DFT results

With r²SCAN+rVV10, we obtain for the (11-20) surface plane of ZnGe4Te5 in P3m1, No. 156 an E_surf of 0.45 J/m^2.